Computed values

## InSiSe₃ (P-31m, #162)
r2SCAN results
crystallographic density Dx: 4.81 g/cm3
E_hull (compound itself excluded from the hull): -31 meV atom⁻¹
cohesive energy per atom: 3.55 eV atom⁻¹